First-principles data

NaLiTaNbO6 (space group R3) | SCAN (remark: doubtful: it includes the strain energy of another functional's geometry) | enthalpy of mixing ΔH_mix from the R3 end members NaLiTa2O6 and NaLiNb2O6 1.006 meV per atom